Simulation summary

[r²SCAN] LiSrInF₆ in P312, #149: shortest Li–F bond length = 2.04 Å, shortest In–F bond length = 2.08 Å, shortest Sr–F bond length = 2.44 Å
[r²SCAN] ScNiB₄ in I4/mmm, #139: shortest B–B distance = 1.63 Å, shortest Ni–B bond length = 2.02 Å, shortest Sc–B bond length = 2.69 Å